r2SCAN+D4 gives Y3N2F2 (Cmcm) a K_0 of 103 GPa.
Boltzmann equation in PET-MAD, on a structure that the potential relaxed and DFT didn't gives Sc₆WO₁₂ (R3̄) (temperature: 300) a relative coherence contribution to the lattice thermal conductivity at 300 K (BTE, machine-learned potential) of 9.93 %, a Γ_4ph/Γ_total of heat-carrying modes (300 K, BTE, ML potential) of 2.8 %, a Λ_50 at 300 K (phonon BTE, MLIP) of 31.0 nm, a MLIP lattice thermal conductivity in the a direction at 300 K from the phonon BTE of 7.75 W/(m K), a κ_lat along the b axis at 300 K from the phonon Boltzmann equation with a machine-learned potential of 7.75 W/(m K) and a c-axis lattice thermal conductivity at 300 K from the Boltzmann transport equation with a machine-learned potential of 6.59 W/(m K).
r2SCAN meta-GGA gives NbBeSi (P63/mmc) (spin-orbit: if heavy) a line resistivity at 8 nm linewidth and 300 K (square cross-section, r2SCAN with any spin-orbit coupling correction) of 21.6 uOhm cm.
phonons at Γ and the response to a field (r2SCAN+rVV10) gives NaGaSb₄ (Pnma) (temperature: 600, bands: hse06, carriers: electrons, doping: 19) a low-frequency dielectric constant used as input to AMSET of 18.7 and an effective energy of the polar optical phonons of 14 meV.
Boltzmann equation in r2SCAN gives Li₆Hf₂Zr₅TiNi₈In₆Pb₂ (Cm) a Wigner coherence term as a fraction of the total lattice thermal conductivity at 300 K (r2SCAN, Boltzmann transport) of 29.06 % and a ⟨Γ/ω⟩ (phonon BTE, r2SCAN, 300 K) of 3.40 %.
r2SCAN meta-GGA predicts that Cd (Fm-3m) has a net spin moment of 0.00 μB per atom.
r2SCAN+rVV10 predicts that SrPo₄Te₃ (P3₁21) has a crystallographic density D_x of 7.35 g/cc, a signed distance to the hull of all other phases (positive above) of 27 meV per atom and a cohesive energy of the solid of 2.88 eV/atom.
r2SCAN meta-GGA predicts that ScTiAl₆ (Fm3̄m) (spin-orbit: if heavy) has a logarithmically averaged phonon energy ħω_log of 28.1 meV and a λ_ep⟨(ħω)²⟩ in r²SCAN, including any correction for spin–orbit coupling of 247 meV².
r2SCAN+U predicts that CaCo₃Ti₄O₁₂ (Im3̄) (remark: the magnetic order is undecided) has a net spin moment of 0.45 μB per atom.
r2SCAN meta-GGA gives MnAg₃(021) (Cmmm) a specific surface energy of 1.11 J/m².
HSE06 hybrid DFT gives double perovskite Ba₂MgUO₆ a calculated E_gap of 3.94 eV.
r2SCAN+rVV10 gives CsPbF₃(211) (Amm2) a specific surface energy of 0.26 J/m².